Computed values

| crystal | case | theory | remark | O 1s BE (vs. E_vac of the adsorbate-free surface, one-point calibration to experiment) [eV] | O 1s chemical shift referenced to the substrate's own O 1s line [eV] |
|---|---|---|---|---|---|
| hydroxylated monoclinic HfO2(-111) slab carrying 2.3 terminal OH groups, 2.3 bridging OH groups and 2.3 H2O molecules per square nanometer of surface | O atom (in C9H21O3Ti; bonded to C and Ti, and to Hf of the surface) of the adsorbed product of the step O-H* + Ti(OiPr)4 → O-Ti(OiPr)3* + iPrOH, coverage 0.76 per nm² | PBEsol ΔSCF on r²SCAN+rVV10 geometries | its lab check passed, but had no case like this; the product may have lower forms | 535.95 | 1.07 |
| surface of dried amorphous SiO2, with exposed Si atoms under strain and 1.4 free OH per square nanometre | surface O atom (bonded to 2 Si, and to Zr of the adsorbate; 0.7 Å below the adsorbate-free surface's top heavy atom) beside intact adsorbed Zr(NMe2)4, coverage 0.69 per nm² | HSE06 ΔSCF on r²SCAN+rVV10 geometries | its lab check passed, but had no case like this; one small patch, and a learned potential made the glass; the surface is metastable, as it has a lower form | 536.99 | -1.17 |